Task: estimate the HISS result for Cl on O's site in amorphous InGaZnO4 of low density (5.53 g/cm³) (remark: a learned potential made the glass; not checked against measurements; the sites that gave a value needn't be typical; some of the neutral vacancies are shallow in r2SCAN, and may ionise in a larger cell).
Answer: standard deviation over sites of the Fermi level, counted upwards from the conduction band minimum, at which the ion takes two electrons and parts into a neutral O vacancy and a distant ion (charge +1) 0.19 eV